| Crystal | Symmetry | Case | Theory | Remark | Calculated band gap E_g [eV] | experimental value |
|---|---|---|---|---|---|---|
| NbO2I | No. 62 | atomically thin sheet, 2 layers | HSE06+D3(BJ) | - | 1.7 | - |
| (11-20)-oriented BeZn3S2Se2 surface | No. 160 | 9.5 Å film | PBEsol | - | 2.4 | - |
| RhSbS3 | No. 11 | atomically thin sheet, 2 layers | LDA | doubtful: the gap is so narrow that the bands may be crossed or inverted | 0.1 | - |
| (10-10)-oriented Ni2Cu7 surface | No. 162 | 7.5 Å film | HSE06 | - | 0.0 | - |
| (101)-oriented RhPd4Zn5 surface | No. 123 | 8.9 Å film | HSE06 | - | 0.0 | - |
| MgHg4S4Se | Imm2 | - | M06-2X | - | 3.0 | - |
| MgPd6Zn5 | No. 65 | - | vdW-DF3-opt1 | - | 0.0 | - |
| SrMgZnSb2O8 | No. 143 | - | sX-LDA | - | 3.6 | - |
| Mn2AlSi | No. 139 | - | SOGGA | - | 0.0 | - |
| (311)-oriented fluorite CaF2 surface | - | 11.4 Å film | vdW-DF3-opt2 | - | 5.5 | bulk CaF2 (Fm-3m): band gap 11.6 eV (band edge from absorption shoulder above the 11.2 eV exciton peak, VUV optical spectroscopy) |
| Ge2TeSe6 | No. 12 | - | vdW-DF3-opt2 | - | 0.0 | - |
| (100)-oriented ZrCo2P2 surface | No. 139 | 7.3 Å film | HSE06 | - | 0.0 | - |
| LaZn4 | No. 63 | - | HISS | - | 0.0 | - |
| (100)-oriented SrRhZn surface | No. 129 | 9.0 Å film | HSE03 | - | 0.0 | - |
| Ba5Mg4Ga | No. 123 | - | HSEsol+SOC | - | 0.0 | - |
| (010)-oriented Ti2W2C3 surface | No. 12 | 7.6 Å film | PBEsol | - | 0.0 | - |
| (110)-oriented BaGeAs2 surface | No. 122 | 13.2 Å film | r²SCAN | - | 0.9 | - |
| BaMoSbO6 | No. 149 | - | HSE06 | doubtful: the cell's symmetry or starting geometry may have kept it from a lower structure | 0.0 | - |
| Pd2B | Pnnm | (110) surface, 10.4 Å film | PBEsol | - | 0.0 | - |
| (100)-oriented Ta2CoSi2 surface | No. 12 | 12.6 Å film | HSE06 | - | 0.0 | - |
| Pd7SnGe2 | I4/mmm | (100) surface, 4.0 Å film | rev-vdW-DF2 | - | 0.0 | - |
| (10-11)-oriented CeAl2Ge2 surface | No. 164 | 9.7 Å film | r²SCAN | - | 0.0 | - |
| (010)-oriented KSnH surface | No. 11 | 13.7 Å film | sX-LDA | - | 0.4 | - |
| Ag5Se | P-62m | (10-10) surface, 4.4 Å film | HSE06 | - | 0.0 | - |
| PbFI | No. 129 | atomically thin sheet, 2 layers | HSE06 | - | 2.9 | - |
| CaGaAl2 | No. 62 | - | r²SCAN | - | 0.0 | - |
| (11-20)-oriented LaTlSeTe surface | No. 160 | 6.7 Å film | PBEsol | - | 0.8 | - |
| TaW4Ir5 | No. 123 | - | HSE06 | - | 0.0 | - |
| Na2CdTiO4 | I-4 | (100) surface, 12.7 Å film | HSE06 | - | 3.8 | - |
| BaAg2GaGe | - | (100) film, about 9 Å thick (on the ordered crystal's own axes) | AM05 | - | 0.0 | - |
| Ga4Ge4Te3S | No. 6 | - | HSE06+D3(BJ) | - | 0.8 | - |
| TaPt | P4/nmm | (110) surface, 7.1 Å film | HSE06 | - | 0.0 | bulk TaPt (phase not stated): band gap 0 eV (a metal, no gap) |